In2TeSe2 in Cm; DFT-PBE; largest principal effective mass of holes: 48.64 m0; valence-band DOS effective mass: 8.30 m0; energy separation between the highest and second-highest valence bands at the VBM k-point: 0.01 eV; minimum energy spacing between the highest and second-highest valence bands near the band edge: 0.00 eV; avg. intralayer hole eff. mass: 1.04 m0
Li2CuAl3 intermetallic in P6_3/mmc; DFT-r2SCAN; atomic volume: 16 Å³/atom
titanium hydride (Ti2H3) in P-4m2; DFT-PBEsol; mass density: 4.04 g/cm3; electronic density of states at the Fermi level N(EF): 0.42 per eV per atom
barium yttrium silver oxide (BaYAgO3) in C2/m; an independent-particle absorption spectrum (r²SCAN, shifted to HSE06's gap); ε∞ (IPA): 4.46; long-wavelength birefringence in the independent-particle approximation: 0.015; long-wavelength refractive index (IPA): 2.11; spread in the absorption edge across light polarizations: 0.98 eV; calculated absorption onset relative to the band gap: 0.28 eV
rubidium chloride (RbCl3) in Pa-3; r²SCAN+rVV10; enthalpy of formation: -1.3 eV per atom
CdSiO3 in R-3c; DFT-HSE06; enthalpy of formation: -1.9 eV per atom; vs experiment: CdSiO3 (phase not stated): formation enthalpy -1189 kJ/mol (298 K)
K3GaP2 in Ibam; DFT-r2SCAN; net spin moment: 0.0 μB per atom
bismuth tin selenide (Bi2SnSe4) in R-3m; r²SCAN with spin-orbit coupling; r²SCAN bandgap Eg with SOC: 0.10 eV; non-trivial energy gap calculated with r2SCAN: 0.00 eV
F6RbSb in R-3; r²SCAN, of the electrons alone, at long wavelengths; refr. index: 1.418; birefringence Δn: 0.012
Na2O6TeZr in P2_1/c; DFT-r2SCAN; atomic volume: 12 Å³/atom
magnesium gold oxide (MgAuO2) in R-3m; DFT-r2SCAN; mass density: 8.68 g/cm3; E_compound − E_competing phases: 99 meV atom⁻¹; cohesion energy: 4.16 eV per atom; electronic density of states at the Fermi level N(EF): 0.61 per eV per atom
RbCdScTe3 in R3m; DFT-HSE06; calculated direct band gap: 2.18 eV
(NH4)2CuBr3 in Pnma; DFT-HSE06; calculated bandgap energy: 3.6 eV
KNaCl2 in R-3m; DFT-HSE06; calculated bandgap energy: 6.5 eV
BrSb2SiY4 in I4/mmm; DFT-r2SCAN; enthalpy of formation: -1.3 eV per atom
SrMgAl2 intermetallic in Cmcm; DFT-r2SCAN; atomic volume: 27 Å³/atom